TiRh₄Al₃ (I4/mmm)
functional: r²SCAN
volumetric mass density: 8.24 g/cm³
E_compound − E_competing phases: 13 meV per atom
cohesive energy (E_coh): 5.76 eV per atom
DOS at EF: 0.55 per eV per atom